With r²SCAN+rVV10, we obtain for V4S9Br4 [No. 129] an average electron effective mass of 5.50 mₑ.

With r²SCAN+rVV10, we obtain for C2H10N2Nd2O16S4 [P-1] an average electron effective mass of 4.40 mₑ.

With r2SCAN meta-GGA, we obtain for SrNb4O11 [P6322] an average electron effective mass of 2.80 mₑ.

Calculations on Cs3Cr2O8H [C2/m] with r2SCAN meta-GGA yield an average electron effective mass of 4.20 mₑ.

With r2SCAN meta-GGA, we obtain for LiTb2CuO2Se2 [No. 115] an average electron effective mass of 0.47 mₑ.

Calculations on PbSnS2 [No. 26] with r²SCAN+rVV10 yield an average electron effective mass of 0.24 mₑ.

Calculations on Rb2HoTmSe4 [No. 10] with r²SCAN+rVV10 yield an average electron effective mass of 0.51 mₑ.

Calculations on Tl2PbBe2F8 [R-3m] with r²SCAN+rVV10 yield an average electron effective mass of 1.10 mₑ.